Calculated properties

Compound & Space group & System & Functional & Electron affinity [eV] \\
\hline
InPbClI$_2$ & - & 2D form & DFT-PBEsol & 3.47 \\
Na$_4$HgP$_2$(11$\bar{2}$0) slab & R$\bar{3}$m, no. 166 & film thickness 9.9 Å & DFT-PBEsol & 2.74 \\